{"formula": "Ag2KSbS4", "sg": "P3_221, #154", "xc": "r2SCAN+rVV10", "calculated smallest valence-to-conduction band separation at the same k-point [eV]": 1.12}
{"formula": "Nb2TiZnO8", "sg": "P2, #3", "xc": "HSE06", "calculated smallest valence-to-conduction band separation at the same k-point [eV]": 4.28}
{"formula": "Gd3YO6", "sg": "Ia-3", "xc": "HSE06", "calculated smallest valence-to-conduction band separation at the same k-point [eV]": 5.33, "theoretical density [g/cm^3]": 7.03, "E_compound − E_competing phases [meV per atom]": 0}
{"formula": "ZnBeGe2N4", "sg": "Pc", "xc": "HSE06", "calculated smallest valence-to-conduction band separation at the same k-point [eV]": 3.94}